First-principles data

Y-substituted polar orthorhombic ZrO2 with Y on 6.25% of cation sites and 1.56% of the O sites vacant to compensate it, coherent with the (001) plane of the polar phase at +1% biaxial strain, in its own most stable orientation, one SQS supercell (Zr30Y2O63) by r2SCAN+rVV10 -> ECN of Y 6.4, average bond length of Y 2.265 Å, ECN of Zr 6.6, average bond length of Zr 2.147 Å, ECN of O 3.4, average bond length of O 2.151 Å